Calculated properties

Task: estimate the DFT (r2SCAN) result for Hf3Pd4Bi4 (I-42m).
Answer: average electron effective mass 0.22 m_e

Q: What does r2SCAN+rVV10 give for Rb2SrCaCl6 (P2_1/c)?
A: The average electron effective mass is 0.43 m_e.

Q: What does r2SCAN with spin–orbit coupling give for Hf2RuPdSb2 (I-42d)?
A: The valence-band spin splitting Δ_v is 6 meV, the k-linear spin-splitting coefficient of the valence band is 0.18 eV Å and the spin-splitting energy ΔE (CB) is 2 meV.

Q: What does DFT (r2SCAN) give for Sc4Nb2Sn3C3 (C2/c)?
A: The mean Bader charge on scandium atoms is 1.59 e, the mean Bader charge on niobium atoms is 1.33 e, the mean Bader charge on tin atoms is -0.93 e and the mean Bader charge on carbon atoms is -2.08 e.

Task: estimate the DFT (r2SCAN) result for HfZrBi (P4/nmm).
Answer: worst-axis ρ_0λ 33.2 ×10⁻¹⁶ Ω m²

Task: estimate the DFT (r2SCAN) result for RbZn2(SeO3)2(OH) (P-1).
Answer: second-order elastic constant C11 39.0 GPa, second-order elastic constant C12 14.2 GPa, second-order elastic constant C13 17.9 GPa, second-order elastic constant C22 37.1 GPa, second-order elastic constant C23 18.0 GPa and second-order elastic constant C33 47.8 GPa

Task: estimate the r2SCAN+rVV10 result for C10H8Br2CuN2 (C2/c).
Answer: magnetization M 0.0 Bohr magnetons per atom

Q: What does r2SCAN+rVV10 give for C12H12CoN2O6V2 (P-1)?
A: The hole effective mass along b is 8.7 m_e.

Q: What does r2SCAN+U+rVV10 give for Mn2F7 (P-1)?
A: The mean Bader charge on manganese atoms is 2.13 e and the mean Bader charge on fluorine atoms is -0.61 e.

Task: estimate the DFT (r2SCAN) result for Ba2VO3(PO4) (Cm).
Answer: effective electron mass at 2° to the ab-plane normal 3.3 m_e, electron m* (∥ b) 11 m_e and m_e* at 2° from a 19 m_e

Q: What does DFT (r2SCAN) give for Ti4Rh5Ga (P4/mmm)?
A: The average interband ε₂ between 800 and 2500 nm is 29.

Q: What does r2SCAN+U+rVV10 give for KHgFe2I8 (P-1)?
A: The N_5d(E_F) of Hg in states/(eV·Hg atom) is 0.045, the N_3d(E_F) of Fe in states/(eV·Fe atom) is 0.85 and the N_5p(E_F) of I in states/(eV·I atom) is 0.28.

Task: estimate the r2SCAN+U+rVV10 result for Co(BF4)2 (C2/c).
Answer: Co local moment 2.63 μB

Q: What does DFT (r2SCAN) give for La8Ni2C (C2/m)?
A: The magnetization M is 0.1 Bohr magnetons per atom.

Task: estimate the DFT (r2SCAN) result for Ag2InF5 (Pnma).
Answer: mean Bader charge on silver atoms 0.80 e, mean Bader charge on indium atoms 2.19 e and mean Bader charge on fluorine atoms -0.76 e

Q: What does DFT (r2SCAN) give for hexagonal perovskite Ba3YbRu2O9?
A: The minimum Ru–O interatomic distance is 1.93 Å, the minimum Yb–O interatomic distance is 2.18 Å and the minimum Ba–O interatomic distance is 2.86 Å.

Q: What does DFT (r2SCAN) give for In8Ga3Sn4 (P-4m2)?
A: The ε′(633 nm) is -41 and the ε″(633 nm) is 21.

Q: What does r2SCAN with spin–orbit coupling give for TlHgCl3 (Pnma)?
A: The valence-band spin splitting Δ_v is 0.00 meV, the k-linear spin-splitting coefficient of the valence band is 0.00 eV Å, the spin-splitting energy ΔE (CB) is 0.00 meV and the conduction-band spin-splitting coefficient α is 0.00 eV Å.

Task: estimate the r2SCAN+rVV10 result for BaAg2CrSe4 (I222).
Answer: Cr local moment 2.23 μB and Se local moment -0.07 μB

Q: What does DFT (r2SCAN) give for V7Ga (I4/mmm)?
A: The mean Bader charge on vanadium atoms is 0.15 e and the mean Bader charge on gallium atoms is -1.07 e.

Task: estimate the DFT (r2SCAN) result for the 119Sn Mössbauer spectrum of Sr3Sn2VO9 (C2/m).
Answer: δ(Sn) relative to CaSnO3 or SnO2 -0.02 mm/s, QS(Sn) -0.29 mm/s, EFG V_zz (Sn) 3.43 ×10²¹ V/m² and asymmetry parameter of the electric field gradient at Sn 0.13

Q: What does r2SCAN+rVV10 give for PtC10N2H10Cl4 (C2/m)?
A: The computed direct band gap is 1.01 eV and the computed energy gap including spin-orbit interaction is 0.75 eV.

Task: estimate the DFT (r2SCAN) result for Ca2NiPt2 (Immm).
Answer: N_3d(E_F) of Ca in states/(eV·Ca atom) 0.15, N_3d(E_F) of Ni in states/(eV·Ni atom) 0.74 and N_5d(E_F) of Pt in states/(eV·Pt atom) 0.23

Q: What does DFT (r2SCAN) give for Hf6InAl (P4/mmm)?
A: The width of the energy range where the principal components of Re ε differ in sign is 0.00 eV and the average interband ε₂ between 800 and 2500 nm is 49.

Q: What does r2SCAN+rVV10 give for BaInGe2Se6 (C2/c)?
A: The minimum Ge–Se interatomic distance is 2.37 Å, the minimum In–Se interatomic distance is 2.72 Å and the minimum Ba–Se interatomic distance is 3.32 Å.

Task: estimate the DFT (r2SCAN) result for NaYb(CO3)2 (Pmc2_1).
Answer: energy separation to the next valence band of the same spin 0.00 eV

Task: estimate the r2SCAN+rVV10 result for the 119Sn Mössbauer spectrum of RbInSnBr6 (P312).
Answer: δ(Sn) relative to CaSnO3 or SnO2 4.28 mm/s, QS(Sn) -0.12 mm/s, EFG V_zz (Sn) 1.41 ×10²¹ V/m² and asymmetry parameter of the electric field gradient at Sn 0.00

Task: estimate the DFT (r2SCAN) result for Ta2NbMn9 (P1).
Answer: smallest manganese–manganese separation d_min 2.36 Å, minimum Nb–Mn interatomic distance 2.76 Å and minimum Ta–Mn interatomic distance 2.78 Å

Task: estimate the DFT (r2SCAN) result for RbRuO4 (I41/a).
Answer: mean Bader charge on rubidium atoms 0.91 e, mean Bader charge on ruthenium atoms 2.29 e and mean Bader charge on oxygen atoms -0.80 e

Q: What does DFT (r2SCAN) give for ScZr2Ni3 (P4/mmm)?
A: The worst-axis ρ_0λ is 11.8 ×10⁻¹⁶ Ω m².

Task: estimate the DFT (r2SCAN) result for Ni2CrS4 (Imma).
Answer: mean Bader charge on nickel atoms 0.72 e, mean Bader charge on chromium atoms 1.39 e and mean Bader charge on sulfur atoms -0.71 e

Q: What does DFT (r2SCAN) give for HfWMn4 (F-43m)?
A: The cell volume per atom is 15 A^3/atom.